With r2SCAN-L, we obtain for CaHg2 (C2/m) (remark: doubtful) a cell volume per atom of 26 Å³/atom.

With GW (G0W0 from HSE06), we obtain for Tl2ZnGeS4 (I-42m, No. 121) (same cell size and shape as Tl2CdGeS4) a calculated Eg of 2.0 eV.